Computed values

a collision-limit estimate on ωB97M-V//PBE0-D3(BJ) run on gas-phase reaction Sb(OH)2 → Sb(OH) + OH (remark: not checked against measurements) finished: common logarithm of an upper bound on the high-pressure-limit rate constant in s⁻¹ at 200 °C = -20.1, common logarithm of an upper bound on the high-pressure-limit rate constant in s⁻¹ at 300 °C = -13.7, common logarithm of an upper bound on the high-pressure-limit rate constant in s⁻¹ at 400 °C = -9.2